Calculated properties

* alpha-quartz SiO2, Ga incorporated on the Si sublattice next to Ga incorporated on the Si sublattice, lowest-energy configuration for each charge state: HSE06 (remark: the pair may not be bound; not checked against measurements) charge-state transition level (−/2−) referenced to the VBM 3.38 eV, dε(-1/-2)/dP, referenced to the VBM -12 meV/GPa, rate of change with pressure of EC − ET for the (-1/-2) level 117 meV/GPa
* alpha-Al2O3, Ag interstitial, lowest-energy configuration for each charge state: HSE06 (remark: the same atoms are lower as another defect; not checked against measurements) charge-state transition level (2+/+) referenced to the VBM 1.90 eV, dε(+2/+1)/dP, referenced to the VBM -4 meV/GPa, rate of change with pressure of EC − ET for the (+2/+1) level 55 meV/GPa